Calculated properties

| Compound | Space group | System | Method | Remark | Result |
|---|---|---|---|---|---|
| the gas-phase dissociative ionization e⁻ + Pt(MeCp)HMe2 → Pt(MeCp)Me2 + H⁺ + 2 e⁻ | - | - | r2SCAN-D4//ωB97X-D3(BJ) | not checked against measurements | 0 K thermochemical threshold energy 16.43 eV |
| amorphous indium gallium oxide with an atomic In:Ga ratio of 1:2 | - | H atom (neighbours Ga at 1.66 Å (which has 3 O), In at 1.95 Å (4 O); nearest O at 2.70 and 2.77 Å) at an O vacancy holding one H (charge +1; as H on metal; the missing O was bonded to 1 In and 2 Ga; nearest metals Ga at 1.7 Å, In at 2.2 Å, Ga at 2.4 Å, In at 3.2 Å and Ga at 3.6 Å) | r2SCAN meta-GGA | such values missed their lab check, which had only other elements; a learned potential made the glass | electric quadrupole coupling constant C_Q of the ²H nucleus 0.069 MHz; electric-field-gradient (EFG) asymmetry η 0.25 |
| interstitial H near the interface of HfO2/SiO2 on Si0.75Ge0.25(001) strained to Si | - | 1.4 Å into the amorphous SiO2 from interface 4, the lower (001) face of Si0.75Ge0.25 against SiO2, bonded to 1 Si at charge +1, bonded to 1 Si at charge -1 | TASK | one site in one model; one charge is only metastable; its rebonding leaves an atom further out short of a bond; the same calculation in HSE06 missed its lab check | +1/0 trap level above the Si0.75Ge0.25 valence band edge -0.04 eV |
| hexagonal La2O3 | P-3m1, trigonal | N dopant on an O site neighboring a N dopant on an O site, charge +3, spin 1/2, on the O site with 4 La at a mean 2.39 Å and the O site with 4 La at a mean 2.39 Å, about Ci symmetry, nucleus: O with 6 La at 2.35 to 2.87 Å, 4.58 Å from the atom with the most spin, mean of 2 alike | HSE06 hybrid DFT | - | isotropic ¹⁷O HFCC -0.84 MHz; electron–nuclear dipolar coupling constant T for ¹⁷O (A∥ = A_iso + 2T) -0.75 MHz; CQ(¹⁷O) 1.28 MHz; EFG asymmetry (Vxx − Vyy)/Vzz 0.89; net spin within the atom's Voronoi cell 0.003 electrons; integrated p spin density inside the atomic PAW sphere 0.003 electrons |
| a-InGaZnO (In:Ga:Zn = 2:3:1) | - | O atom (bonded to 1 In and 2 Ga; 3.74 Å from the defect) at an O vacancy holding two H (charge 0; as two H on metals; the missing O was bonded to 2 In and 2 Ga; nearest metals Ga at 2.2 Å, In at 2.3 Å, In at 2.4 Å, Ga at 2.5 Å and In at 3.4 Å) | HSE06 on r2SCAN geometries | such values missed their lab check; a learned potential made the glass | ¹⁷O quadrupolar coupling constant C_Q 5.92 MHz |
| amorphous gallium zinc oxide with an atomic Ga:Zn ratio of 1:5 | - | Zn atom (bonded to 4 O; 3.81 Å from the defect) at an O vacancy holding two H (charge 0; as two H on metals; the missing O was bonded to 4 Zn; nearest metals Zn at 2.0 Å, Zn at 2.1 Å, Zn at 2.4 Å, Zn at 2.8 Å and Zn at 2.9 Å) | r2SCAN meta-GGA | not checked against measurements; a learned potential made the glass; includes a lasting rearrangement of the glass; with the core hole its sign may differ | initial-state Zn 1s core-level binding energy shift relative to the Zn average in the defect-free film -0.01 eV; initial-state contribution to the Zn 1s binding energy shift, referenced to the same atom with no defect present -0.32 eV |
| F-covered Ir(100) at a coverage of 20.4 F atoms/nm², starting from the clean surface | - | periodic surface cell, 1.18 nm² in area | r2SCAN+rVV10 | a rebuilt layer, which a real surface needn't reach; from a provisional projection | initial-state average ICOHP of the back bonds to Ir left unbroken, for surface Ir that gains 2 added F neighbors -1.61 eV; final-state average ICOHP of the unbroken back bonds to Ir of surface Ir atoms having 2 added F neighbours -1.50 eV |
| bare (111)-oriented copper surface | - | O atom (in CO; bonded to C; one of 2 alike) of the adsorbed product of the step W(CO)5* → W(CO)4* + CO* (earlier: W(CO)6 dissociates at its bond to CO), surface coverage 1.14 nm⁻² | r2SCAN ΔSCF on r2SCAN+rVV10 geometries | its lab check passed, but had no case like this; the product may have lower forms | binding energy of the O 1s photoemission line (zero at the Fermi level, calibrated using one measured line) 531.35 eV |
| gas-phase dissociative ionization e⁻ + CoH(cod) → CoH⁺ + cod + 2 e⁻ | - | cod: 1,5-cyclooctadiene | B2GP-PLYP-D3(BJ)//ωB97X-D3(BJ) | not checked against measurements; a ground state's spin is unsure; spin-contaminated; an electronic state is unsure | 0 K thermochemical threshold energy 9.18 eV |
| zb-ZnO (F-43m) (110) free-standing film of 10 cation layers | - | indexed with a = 4.5 Å, b = 4.5 Å, c = 4.5 Å, (2×2) slab, each surface with 6 adsorbed H2O per 58 Å² | r2SCAN on r2SCAN+rVV10 geometries | not checked against measurements; sensitive to the arrangement of H | unsigned vacuum potential jump ΔV_vac between opposite faces 0.01 eV |
| a single Y adatom on Co(0001) | - | - | transition-state theory on RPBE | the same calculation in r2SCAN+rVV10 missed its lab check on barriers; only a scale, as the barrier is under 3 kT | site-to-site jump frequency per path along the easiest direction at 25 °C 7.6e+10 s⁻¹; site-to-site jump frequency per path along the easiest direction at 100 °C 1.4e+11 s⁻¹; site-to-site jump frequency per path along the easiest direction at 250 °C 2.6e+11 s⁻¹; site-to-site jump frequency per path along the easiest direction at 400 °C 3.8e+11 s⁻¹ |
| intact Si-O bond near the interface of nitrogen-treated SiO2 on Si(001) | - | 0.9 Å into the amorphous SiO2 from interface 1, total charge 0, reaction: among the atoms of Si-O + HF, a step that breaks F-H and forms Si-F and O-H | HSE06 hybrid DFT | one path at one site in one model; a more direct path may be much lower; not checked against measurements | ΔE‡ (forward) 1.69 eV; Ea,rev 0.60 eV |